Computed values

Within PBE, rhombohedral La1 Sm1 (R-3m, no. 166) (+1.5% uniaxial strain along [1-100], other dimensions held) is found to have a magnetization M of 3.32 μB/atom.